First-principles data

orthorhombic CoHfSi (space group Pnma, #62), Mn at infinite dilution
functional: DFT-r2SCAN
remark: it replaces Co; with a chemical potential of -0.61 eV for the replaced atom
dissolution energy from the elemental solute: -0.04 eV

tetragonal Sr2BaF6 (space group I4/mmm, #139), V_{Ba}
functional: r2SCAN with HSE06 band edges
remark: further charges may be stable
number of unpaired electrons in the -1 charge state: 1
number of unpaired electrons in the -2 charge state: 0.00

orthorhombic Lu3B5O12 (space group Pmna, #53), O_{i}, in the growth that favours it most
functional: r2SCAN with HSE06 band edges
charge-state +2 formation energy (E_F at the VB maximum): 1.69 eV
charge-state +1 formation energy (E_F at the VB maximum): 2.33 eV
charge-state 0 formation energy (E_F at the VB maximum): 3.44 eV
charge-state -1 formation energy (E_F at the VB maximum): 6.89 eV
charge-state -2 formation energy (E_F at the VB maximum): 10.94 eV

rhombohedral RhNi2Ba2 (space group R-3m, #166)
functional: r2SCAN+rVV10
exfoliation energy: 41.4 meV/Å^2
E_exfol/atom: 129 meV per atom
monolayer DOS at E_F: 0.79 per eV per atom
monolayer work function: 2.82 eV
single-layer total magnetization: 0.93 μB per formula unit

(0 0 1)-oriented double perovskite WNiCa2O6 surface, terminated by a half-occupied layer of Ca2O2 over 2 O
functional: r2SCAN+U
sphere-integrated magnetic moment of the topmost nickel atoms: 1.64 Bohr magnetons

(10-10)-oriented hexagonal Ho5Sb3 surface (space group P6_3/mcm, #193), terminated by Sb over Ho
functional: r2SCAN+rVV10
outward relaxation of surface Sb atoms relative to the slab center: 0.05 Å

Ba2Mn2Sb2O (space group P63/mmc), (0001) surface, ending in BaO over Mn and, on the other side, ending in Mn over Sb
functional: r2SCAN+rVV10
mean surface energy γ: 0.88 J/m²
average tensile surface stress (τ_11 + τ_22)/2: 1.3 N/m

(0 1 0)-oriented monoclinic Al9Co2 surface (space group P2_1/c, #14), terminated by Al over Al
functional: DFT-r2SCAN
mean of the two principal surface stresses (tension positive): 0.8 N/m

(1 1 0)-oriented cubic Rh3TmC surface (space group Pm-3m, #221), terminated by 2 Rh over TmRhC
functional: DFT-r2SCAN
workfunction: 4.01 eV

(0 0 1)-oriented tetragonal Pr5B2C5 surface (space group P4/ncc, #130), terminated by Pr4C over 4 C
functional: DFT-r2SCAN
outward relaxation of surface Pr atoms relative to the slab center: 0.21 Å
outward relaxation of surface C atoms relative to the slab center: 0.01 Å

tetragonal Hf2ON2 (space group I4/mmm, #139), Sm_{Hf}
functional: DFT-HSE06
remark: further charges may be stable; 4f levels left out
acceptor ionization energy (−/0): 0.06 eV
trap depth E_c − E_t (−/0): 2.96 eV

Li2CdSiS4 (space group Pmn21), Li on Cd's site
functional: r2SCAN with HSE06 band edges
acceptor ionization energy (−/0): 0.90 eV
trap depth E_c − E_t (−/0): 2.97 eV